DFT results

* Ga-on-Hf substitutional defect near the amorphous HfO2/amorphous InGa3Zn2O8 heterointerface, 1.9 Å into the amorphous HfO2 from interface 1, at a site bonded to 6 O: TASK (remark: one site in one model; a metastable level in HSE06; the same calculation in HSE06 missed its lab check) transition level above valence band of amorphous InGa3Zn2O8 (0/-1) 0.68 eV